Crystal  Space group  Case  Functional  Remark  E_f [eV]
NbMoSe4  R3m, rhombohedral  neutral interstitial Nb (Nb_i), 24-atom cell, chemical potentials of the pure elements  DFT (LDA)  doubtful: it includes the strain energy of another functional's geometry  0.12